We ran HSE12 on Zr2N2S (I4/mmm) and found that its calculated smallest direct gap is 2.459 eV.

When Ca2PtB (R3m) is calculated with HSE06, the calculated band gap is 0.00 eV.

When Sr2CoIrIn4 (Amm2) is calculated with r2SCAN (remark: without LO-TO splitting), the highest zone-center phonon frequency is 175 cm-1.

When MgCd2Zn2Se5 (I-4m2) is calculated with PET-MAD-S 1.6 (machine-learned potential) (remark: without LO-TO splitting), the highest zone-center phonon frequency is 321 cm-1.

We ran PET-OMAD-S (machine-learned potential) on Ta2WNb (F-43m) and found that its shear modulus (Hill average) is 32.49 GPa, its Young's modulus (Hill average) is 92.26 GPa, its elastic constant C11 is 231.7 GPa, its elastic constant C12 is 172.5 GPa, its elastic constant C44 is 34.57 GPa and its Poisson's ratio (Hill average) is 0.420.

We ran PBEsol on Y2NiPtC (P4/mmm) and found that its lowest optical phonon at the zone centre (negative if imaginary) is 19.56 cm⁻¹, its resistivity from phonons at 300 K (in the basal plane) is 36.74 μΩ cm, its resistivity from phonons at 300 K (along c) is 16.71 μΩ cm, its electron-phonon coupling constant λ is 0.419 and its electrons' mean free path at 300 K is 6.213 nm.

We ran r2SCAN on Mg2CuInS4 (I-42m) (remark: without LO-TO splitting) and found that its highest zone-center phonon frequency is 355 cm-1.

When Zr5VAu2 (P-4m2) is calculated with WC (remark: not the ground state), the density of states within about 0.4 eV of the Fermi level is 1.002 states/eV per atom, the spin polarisation near the Fermi level is -5.27 % and the largest spin moment on one atom is 1.080 μB.